With PBEsol on HSE06 geometries, we obtain for the point defect Ti_Hf in polar orthorhombic hafnium oxide in Pca2_1 (charge -2, spin 1, about C1 symmetry, nucleus: O with 2 Hf at 2.03 to 2.04 Å and 1 Ti at 2.15 Å, 2.15 Å from the atom with the most spin) (remark: the electron may be partly the host's own) an isotropic hyperfine interaction with the oxygen-17 nucleus of 3.97 MHz, a ¹⁷O anisotropic hfi parameter (A∥ − a)/2 of 0.38 MHz and a spin density integrated over the atom's Voronoi cell of 0.032 electrons.